Computed values

C<sub>2</sub>F<sub>5</sub>⁻ formation through loss of neutral CH<sub>2</sub>OH in DEA to gaseous C<sub>2</sub>F<sub>5</sub>CH<sub>2</sub>OH (parent molecule: 2,2,3,3,3-pentafluoro-1-propanol) was studied in CCSD(T)//ωB97X-D3(BJ) (remark: not checked against measurements), where its thermochemical threshold at 0 K equals 2.07 eV.
Within r2SCAN-D4//ωB97X-D3(BJ), the gas-phase dissociative electron attachment e⁻ + As(SMe)3 → As(SMe)2 + SMe⁻ (remark: not checked against measurements) is found to have a thermochemical threshold at 0 K of 0.64 eV.